* Fe2Co2PdPtMnNi in R3m, #160: r2SCAN+rVV10 (remark: doubtful: it includes the strain energy of another functional's geometry) alloy formation enthalpy from the R3m parent compounds Fe2Co2PdPtNi2 and Fe2Co2PdPtMn2 9.358 meV atom⁻¹